r2SCAN gives the recoil ejection of HfF3 from the surface of fluorine-modified reconstructed m-HfO₂(001), with O replaced by 2 F (2.8 per 100 Å²) (outward-normal kick to the whole HfF₃ group incl. shared ligands, 4 Hf-O and 3 F-Hf bonds to the surface, Hf 1.60 Å below the highest atom, 1.06 nm² cell, 0 K) a mean hafnium-oxygen bond length to the surface before the kick of 2.11 Å, a mean fluorine-hafnium bond length to the surface before the kick of 2.13 Å, an average length of the Hf-F bonds within the group before the kick of 2.11 Å, a net charge of the group from Bader analysis before the impulse of 0.48 e, a q(Hf) of the kicked atom (Bader partitioning, before recoil) of 2.71 e and an average Bader charge on the bonded Hf neighbours prior to recoil of 2.63 e.